Crystal  Symmetry  System  Theory  Remark  Result  expt.
ordered Sc0.5Al0.25In0.25N  Pmm2, no. 25  -1.6% (001) biaxial strain  PBEsol  -  longest distance from N to its first shell of neighbours 2.335 Å; strain normal to the (001) plane 0.930 %  -
In2NCl  Pmn2_1, no. 31  -  rev-vdW-DF2  -  formation energy -0.23 eV per atom  -
La2MnSn4  Cmmm, no. 65  -  PBE  -  largest spin moment on one atom 3.880 μB  -
BiIn2SbTe6  -  two-dimensional crystal, uniaxial strain ε_xx = -2%, x ∥ shortest lattice vector  HSEsol  doubtful: the step to a band edge, which was taken from another method's bands, may not hold here  calculated smallest direct gap 0.596 eV  -
Mg3Zn2CdSe6  P31m, no. 157  -  MACE-MPA-0 (machine-learned potential)  -  bulk modulus 47 GPa  -
titania  P4_2/mnm, no. 136  fixed GeO2 cell  HSEsol  -  calculated smallest direct gap 3.433 eV  unstrained TiO2 (rutile, P42/mnm): smallest direct gap = 3.2 eV
ordered CaZr0.5Ti0.5O3  Fm-3m, no. 225  -  PBEsol  -  volume 12.5 Å³ per atom  -
ordered Hf0.5Zr0.5N  P-6m2, no. 187  -  PBE  -  volume 11.9 Å³ per atom  -
ordered In0.4Ga0.4Al0.2Sb  R3m, no. 160  (0001) plane strained biaxially by +1.5%, remaining dimensions unchanged  MACE-MPA-0+D3(BJ) (machine-learned potential)  -  energy relative to the unstrained cell 5.024 meV/atom; mean in-plane stress, positive in tension 1.669 GPa  -
LiNbO3  C2/m  -0.8% uniaxial strain along [100]  PBEsol  -  hole mass (harmonic mean over directions) 1.454 m_e; energy relative to the unstrained cell 0.539 meV/atom; uniaxial stress, positive in tension -1.403 GPa  -
Ni11Ge2Se4  P4mm, no. 99  +2.4% (001) biaxial strain  rev-vdW-DF2  -  lattice constant a 3.688 Å; lattice constant c 17.70 Å; density 7.633 g/cm³; mean distance to the nearest neighbour 2.390 Å; shortest distance from Ni to its first shell of neighbours 2.287 Å; longest distance from Ni to its first shell of neighbours 2.619 Å  -
Ti2W2RuCu3  I4mm, no. 107  -  MACE-MPA-0 (machine-learned potential)  without LO-TO splitting  highest zone-center phonon frequency 241 cm⁻¹  -